DFT results

DFT-r2SCAN run on HZO [Pc], Y_Zr–N_O, polar orthorhombic phase, Hf and Zr in alternate (001) planes, charge +3, at a 3-fold site of O, C1 symmetry, atom: the defect's N, with 2 O, 2 Hf and 1 Y as neighbours finished: Einstein wavenumber ν̃_E in the stiffest direction with the remaining atoms held fixed = 902 cm^-1, Einstein wavenumber along the intermediate principal axis (all other atoms fixed) = 799 cm^-1, single-atom vibrational frequency in the softest direction with all other atoms frozen = 437 cm^-1
DFT-r2SCAN run on indium phosphide, point defect Si_P, charge -1, Td symmetry, atom: the defect's Si, with 4 In as neighbours finished: Einstein wavenumber ν̃_E in the stiffest direction with the remaining atoms held fixed = 336 cm^-1, Einstein wavenumber along the intermediate principal axis (all other atoms fixed) = 335 cm^-1, single-atom vibrational frequency in the softest direction with all other atoms frozen = 335 cm^-1